Computed values

Task: estimate the r²SCAN result for Pd8B2As (#12).
Answer: mean atoms-in-molecules (AIM) basin volume for Pd 15.2 Å^3, mean atoms-in-molecules (AIM) basin volume for B 6.8 Å^3 and mean atoms-in-molecules (AIM) basin volume for As 14.8 Å^3

Q: What does r²SCAN give for Fr3Li2F5 (#42)?
A: The mean atoms-in-molecules (AIM) basin volume for Fr is 37.8 Å^3, the mean atoms-in-molecules (AIM) basin volume for Li is 3.4 Å^3 and the mean atoms-in-molecules (AIM) basin volume for F is 17.1 Å^3.

Q: What does r²SCAN give for HfTiAl6 (P4/mmm)?
A: The mean atoms-in-molecules (AIM) basin volume for Hf is 17.0 Å^3, the mean atoms-in-molecules (AIM) basin volume for Ti is 12.3 Å^3 and the mean atoms-in-molecules (AIM) basin volume for Al is 16.6 Å^3.

Q: What does r²SCAN give for Y3Co2In3 (#38)?
A: The mean atoms-in-molecules (AIM) basin volume for Y is 16.4 Å^3, the mean atoms-in-molecules (AIM) basin volume for Co is 22.0 Å^3 and the mean atoms-in-molecules (AIM) basin volume for In is 29.0 Å^3.

Q: What does r²SCAN+U give for NaMgTiCl6 (#15)?
A: The mean atoms-in-molecules (AIM) basin volume for Na is 9.7 Å^3, the mean atoms-in-molecules (AIM) basin volume for Mg is 5.5 Å^3, the mean atoms-in-molecules (AIM) basin volume for Ti is 9.5 Å^3 and the mean atoms-in-molecules (AIM) basin volume for Cl is 31.5 Å^3.

Task: estimate the r²SCAN result for TiCo3H (Pm-3m).
Answer: mean atoms-in-molecules (AIM) basin volume for Ti 8.9 Å^3, mean atoms-in-molecules (AIM) basin volume for Co 11.9 Å^3 and mean atoms-in-molecules (AIM) basin volume for H 2.7 Å^3

Q: What does r²SCAN+U give for double perovskite Sr2FeIrO6 (C2/m)?
A: The mean atoms-in-molecules (AIM) basin volume for Sr is 15.6 Å^3, the mean atoms-in-molecules (AIM) basin volume for Fe is 7.3 Å^3, the mean atoms-in-molecules (AIM) basin volume for Ir is 10.8 Å^3 and the mean atoms-in-molecules (AIM) basin volume for O is 12.1 Å^3.

Task: estimate the r²SCAN result for TaMo2Cr (#99).
Answer: mean atoms-in-molecules (AIM) basin volume for Ta 15.6 Å^3, mean atoms-in-molecules (AIM) basin volume for Mo 16.2 Å^3 and mean atoms-in-molecules (AIM) basin volume for Cr 12.7 Å^3

Task: estimate the r²SCAN+U result for PbNiMo2O8 (#164).
Answer: mean atoms-in-molecules (AIM) basin volume for Pb 21.1 Å^3, mean atoms-in-molecules (AIM) basin volume for Ni 8.7 Å^3, mean atoms-in-molecules (AIM) basin volume for Mo 11.1 Å^3 and mean atoms-in-molecules (AIM) basin volume for O 16.5 Å^3

Task: estimate the r²SCAN result for CaNiAl (#62).
Answer: mean atoms-in-molecules (AIM) basin volume for Ca 13.7 Å^3, mean atoms-in-molecules (AIM) basin volume for Ni 26.6 Å^3 and mean atoms-in-molecules (AIM) basin volume for Al 15.4 Å^3

Task: estimate the r²SCAN result for Cu2MnGaS4 (#121).
Answer: mean atoms-in-molecules (AIM) basin volume for Cu 13.4 Å^3, mean atoms-in-molecules (AIM) basin volume for Mn 13.2 Å^3, mean atoms-in-molecules (AIM) basin volume for Ga 12.4 Å^3 and mean atoms-in-molecules (AIM) basin volume for S 24.6 Å^3

Task: estimate the r²SCAN result for Ba2SnIr3O12 (#5).
Answer: mean atoms-in-molecules (AIM) basin volume for Ba 28.0 Å^3, mean atoms-in-molecules (AIM) basin volume for Sn 10.2 Å^3, mean atoms-in-molecules (AIM) basin volume for Ir 11.0 Å^3 and mean atoms-in-molecules (AIM) basin volume for O 13.3 Å^3

Q: What does r²SCAN give for CaLa2Pd9 (#166)?
A: The mean atoms-in-molecules (AIM) basin volume for Ca is 14.2 Å^3, the mean atoms-in-molecules (AIM) basin volume for La is 20.7 Å^3 and the mean atoms-in-molecules (AIM) basin volume for Pd is 19.2 Å^3.

Task: estimate the r²SCAN result for Pm2(CN2)S2 (C2/m).
Answer: mean atoms-in-molecules (AIM) basin volume for Pm 17.9 Å^3, mean atoms-in-molecules (AIM) basin volume for C 5.5 Å^3, mean atoms-in-molecules (AIM) basin volume for N 15.5 Å^3 and mean atoms-in-molecules (AIM) basin volume for S 29.6 Å^3

Task: estimate the r²SCAN result for La6MgRu2 (#12).
Answer: mean atoms-in-molecules (AIM) basin volume for La 29.2 Å^3, mean atoms-in-molecules (AIM) basin volume for Mg 37.8 Å^3 and mean atoms-in-molecules (AIM) basin volume for Ru 26.7 Å^3

Q: What does r²SCAN give for VFe5Ni6 (#12)?
A: The mean atoms-in-molecules (AIM) basin volume for V is 9.5 Å^3, the mean atoms-in-molecules (AIM) basin volume for Fe is 10.8 Å^3 and the mean atoms-in-molecules (AIM) basin volume for Ni is 11.9 Å^3.

Task: estimate the r²SCAN result for Dy2HfS5 (#62).
Answer: mean atoms-in-molecules (AIM) basin volume for Dy 15.2 Å^3, mean atoms-in-molecules (AIM) basin volume for Hf 12.1 Å^3 and mean atoms-in-molecules (AIM) basin volume for S 23.7 Å^3

Task: estimate the r²SCAN+rVV10 result for LaHgTc2O8 (#164).
Answer: mean atoms-in-molecules (AIM) basin volume for La 19.2 Å^3, mean atoms-in-molecules (AIM) basin volume for Hg 36.7 Å^3, mean atoms-in-molecules (AIM) basin volume for Tc 12.0 Å^3 and mean atoms-in-molecules (AIM) basin volume for O 19.4 Å^3

Q: What does r²SCAN give for Hf3Ti2Sn (#65)?
A: The mean atoms-in-molecules (AIM) basin volume for Hf is 21.1 Å^3, the mean atoms-in-molecules (AIM) basin volume for Ti is 15.4 Å^3 and the mean atoms-in-molecules (AIM) basin volume for Sn is 28.9 Å^3.

Q: What does r²SCAN give for CaAuF6 (#2)?
A: The mean atoms-in-molecules (AIM) basin volume for Ca is 11.9 Å^3, the mean atoms-in-molecules (AIM) basin volume for Au is 13.2 Å^3 and the mean atoms-in-molecules (AIM) basin volume for F is 14.5 Å^3.

Q: What does r²SCAN give for SrAu4Si (#63)?
A: The mean atoms-in-molecules (AIM) basin volume for Sr is 18.1 Å^3, the mean atoms-in-molecules (AIM) basin volume for Au is 24.4 Å^3 and the mean atoms-in-molecules (AIM) basin volume for Si is 13.5 Å^3.

Task: estimate the r²SCAN result for LuBiCd2O6 (#148).
Answer: mean atoms-in-molecules (AIM) basin volume for Lu 11.7 Å^3, mean atoms-in-molecules (AIM) basin volume for Bi 12.2 Å^3, mean atoms-in-molecules (AIM) basin volume for Cd 15.5 Å^3 and mean atoms-in-molecules (AIM) basin volume for O 13.6 Å^3

Task: estimate the r²SCAN+rVV10 result for AuSnSb2 (#65).
Answer: mean atoms-in-molecules (AIM) basin volume for Au 24.7 Å^3, mean atoms-in-molecules (AIM) basin volume for Sn 24.8 Å^3 and mean atoms-in-molecules (AIM) basin volume for Sb 26.1 Å^3

Task: estimate the r²SCAN+rVV10 result for SrTeS3 (#62).
Answer: mean atoms-in-molecules (AIM) basin volume for Sr 20.2 Å^3, mean atoms-in-molecules (AIM) basin volume for Te 21.9 Å^3 and mean atoms-in-molecules (AIM) basin volume for S 29.9 Å^3